Computed values

transition-state theory on rev-vdW-DF2//r2SCAN+rVV10 run on otherwise hydrogen-covered (000-1) face of 4H-SiC with bilayer steps, reaction Cl* + H* → HCl(g) (recombinative desorption) at an atom of a step's edge and the lower terrace's nearest (Si-Cl and C-H), 2.62 nm² cell (remark: r2SCAN+rVV10 missed its lab check on barriers; the products lie above the transition state; the saddle may be that of another motion) finished: log10[k(1100 °C)/s⁻¹] = 1.0, log10[k(1350 °C)/s⁻¹] = 3.2, log10[k(1600 °C)/s⁻¹] = 4.9
transition-state theory on RPBE//r2SCAN+rVV10 run on otherwise clean Si (001)-2×1 surface with +1.5% in-plane lattice strain, reaction PH2* → PH* + H* (decomposition of an adsorbed fragment; the group's H moves to a surface Si atom that is two bonds from its site, and its P atom bonds to a surface Si atom that is bonded to its site) at the two atoms of one dimer (Si-PH2 and Si-H), 2.44 nm² cell (remark: r2SCAN+rVV10 missed its lab check on barriers; a bare dimer is flat rather than buckled in some state; a spin crossing wasn't calculated; on this stretched face a flat dimer may be lower) finished: log10[k(400 °C)/s⁻¹] = 5.3, log10[k(600 °C)/s⁻¹] = 7.0, log10[k(800 °C)/s⁻¹] = 8.0, log10[k(1000 °C)/s⁻¹] = 8.7
transition-state theory on HSE06-D3(BJ)//r2SCAN+rVV10 run on chlorinated monoclinic HfO2(-111), with 2.3 terminal Cl and 6.9 bridging Cl per nm², etch step *HfCl3 + *O + HF(g) + HF(g) → *HfCl3-F + *O-H + HF(g) (HF splitting its H-F bond over HfCl3 and O, with a second HF as the proton's relay), 1.31 nm² cell (remark: not checked against measurements; includes the strain of a crowded layer) finished: log10 of the first-order rate constant in s⁻¹ for reaction of the adsorbed reactant at 25 °C = -7.9, log10 of the first-order rate constant in s⁻¹ for reaction of the adsorbed reactant at 250 °C = -0.1, log10 of the first-order rate constant in s⁻¹ for reaction of the adsorbed reactant at 600 °C = 4.1
transition-state theory on rev-vdW-DF2//r2SCAN+rVV10 run on clean Si(001)-2×1, with its top two layers of Ge, reaction Si2H6(g) → Si2H5* + H* (dissociative adsorption) at the two atoms of one dimer (bare Ge and bare Ge), 2.36 nm² cell (remark: r2SCAN+rVV10 missed its lab check on barriers) finished: log₁₀ of the first-order rate constant for reaction from the adsorbed state, in s⁻¹, at 800 °C = 9.2, log₁₀ of the first-order rate constant for reaction from the adsorbed state, in s⁻¹, at 1000 °C = 9.6
transition-state theory on HSE06-D3(BJ)//r2SCAN+rVV10 run on dimerized Ge(100)-(2×1) with one terminal Ge-H bond per dimer atom, etch step (*Ge)2(*GeH)GeH + HF(g) + H2O(g) → (*Ge)2(*GeH)GeF + H2(g) + H2O(g) (HF replacing H, with H2O as the proton's relay), 1.28 nm² cell (remark: r2SCAN+rVV10 missed its lab check on barriers) finished: base-10 logarithm of the first-order rate constant in s⁻¹ for reaction of the adsorbed reactant at 25 °C = -13.2, base-10 logarithm of the first-order rate constant in s⁻¹ for reaction of the adsorbed reactant at 250 °C = -2.3, base-10 logarithm of the first-order rate constant in s⁻¹ for reaction of the adsorbed reactant at 600 °C = 3.4
transition-state theory on ωB97M-V//r2SCAN+rVV10 run on α-cristobalite SiO2(101) with 4.9 Q3 silanols (single Si-OH) per nm², reaction O-Mo(NtBu)2(NMe2)* + H2O → O-Mo(NtBu)2(OH)* + HNMe2 (co-reactant's ligand exchange; following O-H* + Mo(NtBu)2(NMe2)2 → O-Mo(NtBu)2(NMe2)* + HNMe2; the grafted Mo is bonded to one O of the surface), 1.63 nm² cell (remark: r2SCAN+rVV10 missed its lab check on barriers; the products lie above the transition state) finished: log₁₀ of the first-order rate constant for reaction from the adsorbed state, in s⁻¹, at 300 °C = 7.7, log₁₀ of the first-order rate constant for reaction from the adsorbed state, in s⁻¹, at 400 °C = 8.3
transition-state theory on rev-vdW-DF2//r2SCAN+rVV10 run on β-Si3N4 (0001) surface with NH2 and NH densities of 6.0 and 6.0 nm⁻², respectively, reaction N-H* + Si2Cl6 → N-Si(SiCl3)Cl2* + HCl (first ligand exchange; SiCl3 = trichlorosilyl), 1.50 nm² cell (remark: r2SCAN+rVV10 missed its lab check on barriers) finished: log₁₀ of the first-order rate constant for reaction from the adsorbed state, in s⁻¹, at 300 °C = 8.2, log₁₀ of the first-order rate constant for reaction from the adsorbed state, in s⁻¹, at 400 °C = 9.0
transition-state theory on ωB97M-V//r2SCAN+rVV10 run on AlN(10-10), with one NH2 on each top Al and one H on each top N, reaction N-H* + ZnEt2 → N-ZnEt* + C2H6 (first ligand exchange), 0.93 nm² cell (remark: r2SCAN+rVV10 missed its lab check on barriers) finished: log₁₀ of the first-order rate constant for reaction from the adsorbed state, in s⁻¹, at 100 °C = 3.6, log₁₀ of the first-order rate constant for reaction from the adsorbed state, in s⁻¹, at 200 °C = 5.4, log₁₀ of the first-order rate constant for reaction from the adsorbed state, in s⁻¹, at 300 °C = 6.6, log₁₀ of the first-order rate constant for reaction from the adsorbed state, in s⁻¹, at 400 °C = 7.4
transition-state theory on RPBE//r2SCAN+rVV10 run on amorphous InGaZnO4 with 6.9 OH per nm², reaction O-H* + O-GaMe2* → (O)2GaMe* + CH4 (later ligand exchange; following O-H* + GaMe3 → O-GaMe2* + CH4; the grafted Ga is bonded to two O of the surface), 1.16 nm² cell (remark: r2SCAN+rVV10 missed its lab check on barriers; one patch of a glass that a learned potential made; other bonds change too) finished: log10[k(100 °C)/s⁻¹] = -4.9, log10[k(200 °C)/s⁻¹] = -1.2, log10[k(300 °C)/s⁻¹] = 1.3, log10[k(400 °C)/s⁻¹] = 3.0
transition-state theory on r2SCAN+rVV10 run on Nb(110) with 0.8 F per nm² on its terrace, etch step *NbF3 + *F → NbF4(g) (the Nb is an adatom, and takes F from the terrace), 1.23 nm² cell (remark: not checked against measurements; a higher saddle may lie on the way; the products lie above the transition state) finished: lg(k/s⁻¹) for passage over the barrier at 25 °C = 3.1, lg(k/s⁻¹) for passage over the barrier at 250 °C = 7.7, lg(k/s⁻¹) for passage over the barrier at 600 °C = 10.1
transition-state theory on r2SCAN+rVV10 run on W(110) with 8.0 F/nm² on the terrace, etch step *WOF + *F → WOF2(g) (the W is an adatom, and takes F from the terrace), 1.13 nm² cell (remark: not checked against measurements; a higher saddle may lie on the way; other bonds change too; the products lie above the transition state; the saddle may be that of another motion) finished: lg(k/s⁻¹) for passage over the barrier at 25 °C = -1.6, lg(k/s⁻¹) for passage over the barrier at 250 °C = 4.5, lg(k/s⁻¹) for passage over the barrier at 600 °C = 7.8
transition-state theory on rev-vdW-DF2//r2SCAN+rVV10 run on bare Si(001)-2×1 surface with one As atom occupying the closest equivalent top-layer position that has no bond to the site, reaction GeH4(g) → GeH3* + H* (dissociative adsorption) at the two atoms of one dimer (bare Si and bare Si), 2.36 nm² cell (remark: r2SCAN+rVV10 missed its lab check on barriers) finished: log₁₀ of the first-order rate constant for reaction from the adsorbed state, in s⁻¹, at 800 °C = 10.6, log₁₀ of the first-order rate constant for reaction from the adsorbed state, in s⁻¹, at 1000 °C = 10.8
transition-state theory on r2SCAN+rVV10 run on hydroxylated α-Al2O3(0001), with 5.1 terminal OH and 5.1 bridging OH per nm², etch step *Al + *OH + HF(g) → *Al-F + H2O(g) (HF turning OH into H2O), 1.37 nm² cell (remark: not checked against measurements; the products lie above the transition state) finished: log10 of the first-order rate constant in s⁻¹ for reaction of the adsorbed reactant at 25 °C = 9.7, log10 of the first-order rate constant in s⁻¹ for reaction of the adsorbed reactant at 250 °C = 10.9, log10 of the first-order rate constant in s⁻¹ for reaction of the adsorbed reactant at 600 °C = 11.5
transition-state theory on rev-vdW-DF2//r2SCAN+rVV10 run on TiN(100) surface, no adsorbates or surface termination groups, reaction HfCp(NMe2)3 → Hf(C5H5)(NMe2)2* + NMe2* (dissociative adsorption), 1.16 nm² cell (remark: r2SCAN+rVV10 missed its lab check on barriers; crowded by its periodic images; its electronic state is in doubt) finished: log₁₀ of the first-order rate constant for reaction from the adsorbed state, in s⁻¹, at 100 °C = 2.6, log₁₀ of the first-order rate constant for reaction from the adsorbed state, in s⁻¹, at 200 °C = 4.8, log₁₀ of the first-order rate constant for reaction from the adsorbed state, in s⁻¹, at 300 °C = 6.3, log₁₀ of the first-order rate constant for reaction from the adsorbed state, in s⁻¹, at 400 °C = 7.3
transition-state theory on rev-vdW-DF2//r2SCAN+rVV10 run on bare AlN(11-20), reaction Be (adatom) + Al (top layer) → Be (top layer) + Al (adatom) (an adatom's exchange into the top layer), 1.07 nm² cell (remark: not checked against measurements) finished: log10[k(1100 °C)/s⁻¹] = 9.1, log10[k(1350 °C)/s⁻¹] = 9.7, log10[k(1600 °C)/s⁻¹] = 10.2
transition-state theory on rev-vdW-DF2//r2SCAN+rVV10 run on bare GaAs(110), reaction Al (adatom) + Ga (top layer) → Al (top layer) + Ga (adatom) (an adatom's exchange into the top layer), 1.35 nm² cell (remark: not checked against measurements) finished: log10[k(400 °C)/s⁻¹] = 7.2, log10[k(550 °C)/s⁻¹] = 8.3, log10[k(700 °C)/s⁻¹] = 9.0